Relaxed structures from a DFT study of B on Ga's site at the threading screw (c-type) dislocation in GaN (P63mc)

They can include metastable forms and reference structures, such as a clean host or a free molecule. Learned potentials proposed many of the starting structures, and made any amorphous part.

The defect in the dipole's cell (BGa335N336, charge +2), relaxed in r2SCAN:
672
Lattice="17.5781 -19.2567 2.5678 20.6375 19.2567 -2.5087 0 0 10.3674" pbc="T T T"
N 15.374 13.293 -1.406
N 16.968 10.527 -1.348
N 23.313 10.558 -1.301
N 24.884 13.335 -1.291
N 20.138 10.548 -1.247
N 18.532 13.315 -1.196
N 21.708 13.326 -1.163
N 20.086 16.091 -0.952
N 23.269 16.099 -0.993
Ga 13.756 8.681 -0.929
Ga 26.522 8.74 -0.875
Ga 15.347 11.438 -0.813
Ga 15.357 5.937 -0.669
Ga 24.946 5.975 -0.664
Ga 16.949 8.691 -0.693
Ga 23.336 8.724 -0.663
Ga 24.919 11.484 -0.729
Ga 20.143 8.711 -0.601
Ga 18.534 11.455 -0.626
Ga 21.728 11.47 -0.599
Ga 16.922 14.206 -0.583
Ga 18.558 5.953 -0.516
Ga 21.753 5.967 -0.512
Ga 20.114 14.214 -0.466
Ga 23.308 14.227 -0.511
Ga 16.974 3.204 -0.335
Ga 20.175 3.214 -0.284
Ga 23.373 3.225 -0.343
N 4.23 3.233 -0.249
Ga 18.495 16.96 -0.247
Ga 21.683 16.968 -0.228
Ga 12.201 0.46 0.013
Ga 15.402 0.465 -0.015
Ga 18.602 0.466 -0.004
Ga 21.805 0.474 0.003
N 7.486 3.221 0.055
N 32.81 3.286 0.065
N 9.256 0.385 0.231
Ga 2.615 2.284 0.235
Ga 23.415 -2.27 0.373
Ga 5.817 2.282 0.351
Ga 34.422 2.252 0.426
Ga 13.831 -2.277 0.479
N 9.053 5.937 0.494
N 31.238 6 0.53
Ga 26.622 -2.258 0.614
N 29.558 3.304 0.72
N 10.623 8.688 0.683
Ga 24.994 -5.027 0.77
N 8.94 -3.135 0.775
N 10.74 3.203 0.799
N 29.655 8.752 0.759
N 7.422 -5.914 0.923
Ga 12.245 -5.008 0.911
Ga 10.631 -2.235 0.935
Ga 9.048 2.379 0.865
Ga 7.392 5.021 0.867
Ga 32.925 5.144 0.914
Ga 31.302 2.827 1.045
N 12.228 5.931 0.961
N 28.04 6.012 0.955
N 13.799 8.683 1.027
N 31.375 -3.177 1.134
Ga 8.987 7.763 1.14
N 26.478 8.751 1.08
N 15.392 11.432 1.141
Ga 10.651 -7.75 1.152
Ga 28.169 -5.017 1.166
N 24.891 11.506 1.226
N 5.797 -3.156 1.314
N 15.384 5.909 1.288
N 24.92 5.951 1.292
N 16.972 8.679 1.262
N 23.32 8.72 1.291
N 18.551 11.463 1.328
Ga 29.742 -7.814 1.432
Ga 9.057 -4.97 1.365
N 13.812 3.128 1.428
N 26.541 3.166 1.364
Ga 10.586 5.012 1.381
Ga 29.671 5.149 1.385
N 18.569 5.924 1.439
N 21.75 5.94 1.443
N 20.146 8.702 1.352
N 21.722 11.481 1.355
N 16.964 14.227 1.371
N 23.294 14.259 1.443
Ga 7.473 -7.754 1.507
N 34.488 -3.161 1.51
Ga 29.777 -2.196 1.535
Ga 12.169 7.77 1.525
N 20.125 14.24 1.488
N 28.398 0.379 1.619
N 16.992 3.157 1.622
N 23.37 3.172 1.614
Ga 28.103 7.852 1.572
Ga 13.761 10.516 1.633
Ga 31.326 -5.058 1.669
N 7.15 -0.365 1.66
N 20.182 3.17 1.672
Ga 26.515 10.589 1.725
N 18.527 16.999 1.707
N 21.691 17.006 1.727
Ga 5.865 -5.021 1.785
N 4.14 -0.386 1.804
N 32.777 -0.341 1.824
Ga 26.534 5.062 1.844
Ga 15.355 7.769 1.829
Ga 15.369 13.238 1.828
Ga 7.385 -2.246 1.886
N 0.984 -0.404 1.853
N 36.007 -0.399 1.917
N 15.429 0.39 1.941
N 25.039 0.399 1.926
Ga 28.144 2.295 1.913
Ga 13.76 5.017 1.857
Ga 24.932 7.816 1.858
Ga 16.954 10.515 1.882
Ga 23.33 10.563 1.928
Ga 24.918 13.33 1.937
N 12.256 0.284 1.968
N 18.615 0.413 1.952
N 21.815 0.418 1.96
Ga 12.237 2.214 2.045
Ga 18.552 7.782 1.99
Ga 21.744 7.801 2.001
Ga 20.139 10.543 1.983
Ga 18.536 13.282 2.032
Ga 32.886 -2.284 2.141
N 29.648 -0.254 2.054
Ga 16.962 5.033 2.088
Ga 23.35 5.054 2.088
Ga 21.724 13.304 2.065
Ga 4.232 -2.275 2.185
N 2.602 2.35 2.191
Ga 20.159 5.044 2.157
Ga 23.306 16.063 2.234
N 15.353 -16.04 2.336
N 18.581 -16.03 2.26
N 17.03 -2.336 2.273
N 20.228 -2.327 2.253
N 23.435 -2.33 2.329
Ga 8.798 0.342 2.306
Ga 15.393 2.283 2.308
Ga 24.963 2.303 2.282
N 5.794 2.379 2.301
Ga 20.112 16.042 2.276
N 13.843 -2.359 2.431
Ga 18.582 2.295 2.388
Ga 21.773 2.302 2.389
N 34.413 2.353 2.386
N 16.995 -13.291 2.517
N 20.205 -13.29 2.513
N 18.625 -5.067 2.48
N 21.823 -5.066 2.524
N 18.61 -10.548 2.61
N 17.02 -7.803 2.632
N 20.219 -7.808 2.613
N 15.426 -5.073 2.584
N 26.67 -2.353 2.583
Ga 2.578 0.461 2.589
Ga 5.702 0.473 2.582
N 23.421 -13.299 2.687
N 13.817 -13.248 2.679
N 21.816 -10.552 2.68
N 15.416 -10.532 2.696
N 23.419 -7.809 2.746
N 25.02 -5.062 2.723
Ga 13.853 -0.457 2.747
Ga 17.021 -0.452 2.692
Ga 20.204 -0.448 2.692
Ga 23.395 -0.443 2.714
Ga 34.439 0.445 2.689
Ga 37.623 0.452 2.67
Ga 31.352 0.612 2.705
Ga 16.99 -16.98 2.815
N 13.818 -7.802 2.804
Ga 26.578 -0.456 2.757
N 8.962 2.268 2.822
N 7.42 5.053 2.82
N 25.018 -10.564 2.907
N 12.208 -10.516 2.933
N 12.234 -5.082 2.863
N 10.677 -2.418 2.895
N 31.238 2.513 2.869
N 32.861 5.109 2.865
N 26.605 -7.816 3.022
Ga 18.626 -3.199 2.972
Ga 21.811 -3.197 3.004
Ga 4.194 3.208 2.977
Ga 18.605 -14.224 3.069
Ga 21.789 -14.227 3.147
N 10.61 -7.756 3.109
N 28.205 -5.084 3.121
Ga 15.451 -3.202 3.064
Ga 10.716 -0.531 3.101
N 9.032 7.755 3.098
Ga 15.424 -14.224 3.152
Ga 17.022 -11.465 3.248
Ga 20.203 -11.469 3.241
Ga 17.035 -5.951 3.203
Ga 20.214 -5.954 3.176
Ga 25.001 -3.188 3.171
Ga 18.619 -8.71 3.257
Ga 21.799 -8.714 3.317
Ga 23.393 -5.955 3.299
N 9.005 -4.981 3.326
Ga 7.374 3.173 3.267
N 10.631 4.963 3.343
N 29.63 5.071 3.336
Ga 23.384 -11.479 3.397
Ga 13.848 -11.422 3.413
Ga 15.441 -8.698 3.35
N 29.788 -7.816 3.388
Ga 13.858 -5.957 3.388
Ga 12.303 -3.229 3.363
Ga 32.949 3.259 3.363
Ga 24.975 -8.729 3.526
N 7.428 -7.741 3.464
N 29.919 -2.487 3.482
N 12.209 7.74 3.483
N 28.068 7.817 3.527
Ga 12.244 -8.674 3.585
Ga 26.557 -5.976 3.586
N 31.412 -5.099 3.618
N 13.792 10.515 3.589
Ga 10.657 -11.413 3.717
Ga 10.654 -5.913 3.732
N 5.833 -4.972 3.743
Ga 28.186 -3.266 3.672
Ga 8.981 5.911 3.718
N 26.482 10.577 3.681
N 7.418 -2.167 3.845
N 13.806 4.978 3.815
N 26.483 5.031 3.8
Ga 31.298 5.986 3.756
N 15.385 7.754 3.784
N 24.904 7.799 3.814
N 16.966 10.528 3.836
N 15.368 13.291 3.781
Ga 9.062 -8.664 3.916
Ga 28.152 -8.736 3.855
N 27.998 2.228 3.855
N 18.562 7.773 3.943
Ga 10.574 8.677 3.911
N 20.137 10.549 3.937
N 23.31 10.563 3.883
N 24.882 13.338 3.893
Ga 29.749 -5.995 4.015
Ga 9.073 -3.152 3.979
N 12.248 2.174 3.989
Ga 10.568 3.129 3.991
Ga 29.619 3.268 3.985
N 16.981 5.005 4.042
N 23.324 5.031 4.042
N 21.734 7.79 3.954
Ga 29.702 8.749 3.989
N 18.532 13.312 3.987
N 21.707 13.327 4.021
N 32.971 -2.253 4.086
N 4.237 -2.229 4.141
Ga 29.741 -0.705 4.111
N 20.157 5.021 4.111
Ga 7.471 -5.912 4.15
N 24.9 2.269 4.236
Ga 12.16 5.917 4.188
Ga 28.099 6.008 4.201
N 20.086 16.089 4.233
N 23.268 16.1 4.192
N 15.397 2.244 4.262
N 18.578 2.261 4.343
N 21.751 2.269 4.344
Ga 13.754 8.68 4.255
Ga 26.515 8.749 4.313
Ga 31.395 -3.327 4.369
Ga 15.344 11.435 4.372
Ga 5.883 -3.166 4.538
N 2.62 0.5 4.543
N 5.832 0.533 4.515
Ga 15.353 5.938 4.515
Ga 24.929 5.987 4.522
Ga 16.946 8.692 4.491
Ga 23.331 8.729 4.522
Ga 24.916 11.488 4.456
N 16.992 -0.489 4.648
N 20.178 -0.484 4.647
N 34.464 0.484 4.649
N 37.642 0.491 4.626
Ga 26.516 3.244 4.595
Ga 20.139 8.713 4.583
Ga 18.533 11.454 4.558
Ga 21.725 11.472 4.585
Ga 16.922 14.198 4.6
Ga 34.513 -3.235 4.731
N 13.784 -0.505 4.704
N 23.335 -0.484 4.668
N 26.413 -0.492 4.709
N 31.295 0.423 4.677
Ga 13.752 3.191 4.65
Ga 18.552 5.956 4.668
Ga 21.743 5.974 4.672
Ga 20.113 14.213 4.72
Ga 23.307 14.229 4.673
N 16.984 -16.916 4.771
Ga 16.966 3.206 4.848
Ga 23.339 3.239 4.841
N 18.609 -3.224 4.927
Ga 7.497 -0.4 4.899
N 4.238 3.236 4.934
Ga 20.158 3.22 4.9
Ga 18.489 16.954 4.938
N 18.596 -14.177 5.022
N 15.399 -3.225 5.021
N 21.811 -3.227 4.959
Ga 4.241 -0.447 5.038
Ga 28.017 0.471 4.959
Ga 21.681 16.967 4.957
N 15.398 -14.178 5.107
N 21.795 -14.171 5.1
N 20.216 -5.966 5.13
N 25.007 -3.236 5.127
Ga 1.036 -0.46 5.083
Ga 32.879 -0.51 5.084
N 10.46 -0.402 5.083
N 17.005 -11.44 5.202
N 20.206 -11.442 5.194
N 18.612 -8.702 5.211
N 17.011 -5.96 5.157
Ga 36.064 -0.478 5.15
Ga 12.199 0.46 5.197
Ga 15.394 0.465 5.169
Ga 18.581 0.468 5.181
Ga 21.752 0.478 5.189
Ga 24.885 0.508 5.175
N 7.49 3.222 5.239
N 15.408 -8.691 5.304
N 21.815 -8.711 5.271
N 13.798 -5.95 5.344
N 23.419 -5.975 5.255
N 12.167 -3.196 5.327
N 32.84 3.231 5.293
N 23.409 -11.458 5.351
N 13.809 -11.421 5.366
N 9.257 0.387 5.415
Ga 2.626 2.286 5.419
Ga 18.594 -16.051 5.487
N 12.2 -8.683 5.541
N 25.013 -8.733 5.483
N 26.607 -5.986 5.545
Ga 17.014 -2.281 5.503
Ga 20.2 -2.28 5.481
Ga 5.822 2.283 5.536
Ga 15.418 -16.055 5.555
N 28.194 -3.232 5.626
Ga 23.377 -2.274 5.553
Ga 34.486 2.251 5.62
Ga 17.017 -13.296 5.747
Ga 20.194 -13.298 5.743
N 10.61 -11.439 5.671
N 10.588 -5.92 5.691
Ga 18.617 -5.032 5.711
Ga 13.828 -2.277 5.663
N 9.054 5.938 5.677
N 31.246 5.978 5.708
Ga 18.612 -10.541 5.84
N 28.197 -8.745 5.813
Ga 20.208 -7.79 5.843
Ga 15.431 -5.028 5.815
Ga 21.799 -5.037 5.754
Ga 26.53 -2.272 5.779
Ga 13.858 -13.263 5.924
Ga 23.376 -13.311 5.914
Ga 21.794 -10.55 5.91
Ga 15.437 -10.525 5.93
N 9.018 -8.681 5.872
Ga 17.026 -7.78 5.864
Ga 31.299 2.239 5.882
N 29.633 3.203 5.921
N 10.623 8.689 5.867
N 29.662 8.741 5.944
Ga 13.838 -7.772 6.035
Ga 23.389 -7.801 5.975
N 29.782 -5.975 5.973
Ga 24.971 -5.042 5.953
N 8.939 -3.134 5.959
N 10.741 3.204 5.983
Ga 24.978 -10.572 6.135
N 7.421 -5.912 6.107
Ga 12.243 -5.008 6.095
Ga 10.63 -2.235 6.12
Ga 9.05 2.379 6.05
Ga 7.393 5.022 6.051
Ga 32.893 5.054 6.095
N 12.229 5.932 6.144
Ga 12.246 -10.515 6.163
N 28.085 5.966 6.153
N 13.798 8.686 6.21
Ga 26.561 -7.815 6.25
Ga 10.65 -7.748 6.337
N 31.345 -3.186 6.309
Ga 8.987 7.763 6.324
N 26.491 8.736 6.267
N 15.384 11.441 6.325
Ga 28.126 -5.064 6.35
N 16.97 8.683 6.446
N 24.894 11.502 6.411
Ga 9.057 -4.969 6.55
N 5.797 -3.155 6.498
N 15.384 5.911 6.472
N 24.93 5.944 6.478
N 20.147 8.703 6.537
N 23.324 8.717 6.476
N 18.549 11.465 6.512
N 21.721 11.482 6.539
Ga 29.737 -7.821 6.614
Ga 29.647 -2.337 6.582
N 13.811 3.128 6.612
N 26.548 3.149 6.556
Ga 10.587 5.012 6.565
Ga 29.734 5.05 6.552
N 18.568 5.926 6.624
N 21.751 5.941 6.628
N 16.953 14.228 6.554
N 23.291 14.259 6.628
Ga 7.471 -7.751 6.692
N 34.487 -3.174 6.688
Ga 12.168 7.771 6.709
N 20.117 14.244 6.673
Ga 31.312 -5.07 6.847
N 7.151 -0.364 6.845
N 16.991 3.158 6.806
N 23.368 3.174 6.8
Ga 28.12 7.822 6.753
Ga 13.757 10.519 6.818
N 20.18 3.172 6.857
Ga 26.519 10.579 6.908
N 18.493 17.001 6.893
N 21.677 17.007 6.912
Ga 5.864 -5.019 6.969
N 0.989 -0.405 7.041
N 4.142 -0.386 6.989
N 28.21 0.318 6.957
Ga 13.761 5.017 7.041
Ga 26.551 5.05 7.021
Ga 15.354 7.77 7.013
Ga 24.938 7.81 7.042
Ga 15.352 13.251 7.01
Ga 7.384 -2.245 7.071
N 32.832 -0.39 7.057
N 36.019 -0.407 7.114
N 15.426 0.39 7.125
N 18.609 0.414 7.138
N 21.8 0.419 7.149
N 24.994 0.407 7.137
Ga 28.185 2.287 7.057
Ga 16.949 10.52 7.066
Ga 23.331 10.562 7.112
Ga 24.916 13.328 7.121
N 12.254 0.284 7.153
Ga 12.237 2.214 7.23
Ga 18.552 7.784 7.174
Ga 21.745 7.801 7.185
Ga 20.138 10.544 7.167
Ga 18.528 13.285 7.217
Ga 21.719 13.307 7.249
Ga 32.874 -2.32 7.316
N 29.451 -0.434 7.304
Ga 16.962 5.033 7.272
Ga 20.16 5.045 7.342
Ga 23.354 5.054 7.273
N 18.598 -16.024 7.442
Ga 4.231 -2.274 7.37
N 20.22 -2.327 7.438
N 2.606 2.351 7.375
Ga 23.297 16.065 7.418
N 15.389 -16.027 7.513
N 17.026 -2.336 7.457
N 23.416 -2.327 7.513
Ga 8.799 0.343 7.492
Ga 15.393 2.283 7.492
Ga 24.966 2.308 7.471
N 5.796 2.38 7.485
Ga 20.093 16.049 7.459
N 13.841 -2.36 7.615
Ga 18.581 2.296 7.573
Ga 21.773 2.303 7.574
N 34.443 2.33 7.577
N 16.999 -13.287 7.701
N 20.208 -13.287 7.697
N 18.621 -5.069 7.665
N 21.818 -5.067 7.709
N 18.61 -10.547 7.794
N 17.017 -7.806 7.817
N 20.217 -7.808 7.797
N 15.424 -5.075 7.768
N 26.621 -2.351 7.753
Ga 2.579 0.461 7.775
Ga 5.703 0.474 7.767
Ga 31.28 0.455 7.832
N 13.8 -13.275 7.876
N 23.423 -13.297 7.871
N 21.816 -10.552 7.864
N 15.409 -10.541 7.883
N 23.417 -7.809 7.93
N 25.01 -5.062 7.91
Ga 13.852 -0.457 7.932
Ga 17.018 -0.453 7.877
Ga 20.199 -0.448 7.879
Ga 23.384 -0.441 7.905
Ga 26.57 -0.448 7.912
Ga 34.432 0.426 7.894
Ga 37.622 0.45 7.858
Ga 17.015 -16.976 7.999
N 13.816 -7.805 7.988
N 12.232 -5.083 8.047
N 8.964 2.269 8.007
N 31.26 2.321 7.954
N 7.422 5.055 8.005
N 32.853 5.071 8.046
N 25.018 -10.562 8.091
N 12.206 -10.523 8.117
N 10.675 -2.419 8.08
N 26.604 -7.813 8.206
Ga 15.449 -3.204 8.248
Ga 18.622 -3.2 8.156
Ga 21.803 -3.197 8.188
Ga 4.196 3.21 8.161
Ga 15.427 -14.221 8.337
Ga 18.608 -14.221 8.253
Ga 21.792 -14.225 8.331
N 10.61 -7.76 8.294
N 28.192 -5.07 8.31
Ga 10.715 -0.531 8.286
N 9.035 7.758 8.282
Ga 17.021 -11.464 8.432
Ga 20.204 -11.468 8.425
Ga 18.618 -8.71 8.442
Ga 17.032 -5.953 8.387
Ga 20.211 -5.954 8.36
Ga 24.982 -3.188 8.356
Ga 32.892 3.193 8.446
Ga 15.437 -8.704 8.534
Ga 21.798 -8.714 8.501
Ga 23.388 -5.956 8.484
N 9.004 -4.983 8.511
Ga 12.302 -3.231 8.548
Ga 7.375 3.174 8.452
N 10.632 4.964 8.527
N 29.672 5.03 8.51
Ga 23.385 -11.478 8.581
Ga 13.838 -11.444 8.596
N 29.783 -7.813 8.57
N 7.43 -7.745 8.648
Ga 13.856 -5.96 8.572
N 29.843 -2.463 8.607
Ga 24.974 -8.728 8.712
B 29.895 -1.052 8.716
N 12.211 7.741 8.667
N 28.079 7.8 8.707
Ga 12.243 -8.681 8.768
Ga 26.549 -5.976 8.777
N 31.383 -5.078 8.798
N 13.795 10.516 8.773
Ga 10.659 -11.438 8.896
Ga 10.653 -5.916 8.916
N 5.832 -4.973 8.927
Ga 28.111 -3.251 8.855
Ga 8.982 5.913 8.902
Ga 31.31 5.977 8.931
N 26.486 10.57 8.863
Ga 28.149 -8.736 9.04
N 7.414 -2.168 9.029
N 28.111 2.224 9.016
N 13.808 4.978 8.999
N 26.509 5.01 8.977
N 15.387 7.753 8.968
N 24.912 7.788 8.997
Ga 9.063 -8.673 9.099
Ga 29.75 3.216 9.118
N 18.565 7.771 9.127
N 21.739 7.785 9.138
Ga 10.577 8.681 9.095
Ga 29.735 -5.995 9.202
Ga 9.071 -3.154 9.163
N 12.251 2.174 9.174
Ga 10.57 3.13 9.176
N 16.985 5.004 9.227
N 23.34 5.021 9.226
Ga 29.706 8.743 9.169
Ga 7.47 -5.915 9.334
N 32.921 -2.292 9.26
N 4.23 -2.229 9.326
N 20.165 5.017 9.295
N 15.402 2.243 9.446
N 24.957 2.264 9.423
Ga 12.162 5.917 9.372
Ga 28.124 5.986 9.365
N 18.59 2.26 9.527
N 21.778 2.266 9.528
Ga 31.331 -3.318 9.572
N 30.706 -0.224 9.572
Ga 5.879 -3.166 9.722
N 2.599 0.498 9.729
N 5.824 0.532 9.7
N 17.006 -0.488 9.833
N 20.214 -0.48 9.835
N 34.286 0.463 9.845
N 37.584 0.485 9.815
Ga 13.756 3.191 9.834
Ga 26.576 3.232 9.775
Ga 34.482 -3.236 9.919
N 13.789 -0.504 9.888
N 23.428 -0.476 9.861
N 26.679 -0.456 9.864
N 16.991 -16.919 9.956
N 18.621 -3.221 10.112
N 21.837 -3.218 10.146
Ga 7.492 -0.4 10.083
Ga 28.273 0.577 10.058
N 18.599 -14.177 10.207
N 15.404 -3.224 10.205
Ga 32.647 -0.574 10.236
Ga 4.229 -0.446 10.221
N 15.403 -14.185 10.292
N 21.797 -14.169 10.284
N 17.015 -5.959 10.341
N 20.225 -5.961 10.315
N 25.067 -3.204 10.32
Ga 1.004 -0.459 10.265
Ga 35.977 -0.474 10.327
N 10.461 -0.402 10.267
Ga 25.026 0.492 10.331
N 17.006 -11.441 10.386
N 20.209 -11.439 10.378
N 18.614 -8.701 10.395
N 23.436 -5.962 10.44
N 23.412 -11.454 10.535
N 13.807 -11.433 10.549
N 15.409 -8.695 10.488
N 21.821 -8.705 10.455
N 13.8 -5.95 10.528
N 12.169 -3.196 10.511
Ga 15.42 -16.061 10.745
Ga 18.596 -16.052 10.671
N 12.202 -8.686 10.725
N 25.022 -8.723 10.668
N 26.636 -5.96 10.734
Ga 17.022 -2.28 10.686
Ga 20.217 -2.279 10.665
N 28.309 -3.163 10.824
Ga 17.018 -13.297 10.93
Ga 20.195 -13.297 10.926
N 10.616 -11.448 10.853
N 10.589 -5.921 10.875
Ga 18.622 -5.03 10.894
Ga 21.81 -5.031 10.938
Ga 18.613 -10.54 11.024
N 28.203 -8.74 10.997
Ga 17.027 -7.781 11.047
Ga 20.211 -7.787 11.027
Ga 15.434 -5.027 10.999
Ga 13.849 -13.284 11.088
Ga 23.378 -13.308 11.098
Ga 15.434 -10.531 11.11
Ga 21.797 -10.547 11.094
N 9.02 -8.686 11.056
Ga 13.839 -7.773 11.218
Ga 23.397 -7.793 11.159
N 29.8 -5.971 11.157
Ga 24.982 -10.565 11.319
Ga 12.248 -10.519 11.343
Ga 26.573 -7.799 11.435
